Calculated properties

With DFT-r2SCAN, we obtain for a Si vacancy with added 2 H near the interface of pseudomorphic Si0.5Ge0.5 on Si(001) (at a depth of 3.4 Å in the Si from interface 1) (remark: one site in one model; shallow levels aren't counted) a stable charge with the Fermi level at the VBM of Si0.5Ge0.5 of 0.00 e and a stable charge with the Fermi level at the CBM of Si0.5Ge0.5 of -1 e. With HISS, we obtain for a Si dangling bond (backed by two Si and one Ge) with N in place of the Si near the interface of HfO2/SiO2 on Si0.5Ge0.5(001) strained to Si (0.6 Å into the Si0.5Ge0.5 from interface 1, its upper (001) face against SiO2) (remark: one site in one model; shallow levels aren't counted) a stable charge with the Fermi level at the VBM of Si0.5Ge0.5 of 0.00 e and a stable charge with the Fermi level at the CBM of Si0.5Ge0.5 of -1 e. Calculations on a Ge dangling bond (backed by two Si and one Ge) with N in place of the Ge near the interface of SiO2 on relaxed Si0.5Ge0.5(001) (0.9 Å from interface 1 on the Si0.5Ge0.5 side) with TASK (remark: one site in one model; shallow levels aren't counted) yield a stable charge with the Fermi level at the VBM of Si0.5Ge0.5 of 0.00 e and a stable charge with the Fermi level at the CBM of Si0.5Ge0.5 of -2 e.